DFT results

1. CaNb₂O₄ [#57]: harmonic phonons in HSE06 (as a correction to r2SCAN's) average phonon frequency (HSE06) 389 cm-1, zero-point vibrational energy calculated with HSE06 72.4 meV/atom, minimum phonon frequency over cell-doubling q-points from HSE06 (negative values denote imaginary frequencies) 32 cm-1, highest HSE06 phonon frequency 732 cm-1, HSE06-calculated single-axis √⟨u²⟩ of O at T = 0 K 0.0496 angstrom, average O force constant calculated with the HSE06 hybrid functional 224 N/m
2. VSiO(PO₄)₂ [#130]: harmonic phonons in HSE06 (with PBEsol+U's Born charges) average phonon frequency (HSE06) 546 cm-1, zero-point vibrational energy calculated with HSE06 101.6 meV/atom, minimum phonon frequency over cell-doubling q-points from HSE06 (negative values denote imaginary frequencies) 56 cm-1, highest HSE06 phonon frequency 1350 cm-1, HSE06-calculated single-axis √⟨u²⟩ of V at T = 0 K 0.04 angstrom, average V force constant calculated with the HSE06 hybrid functional 578 N/m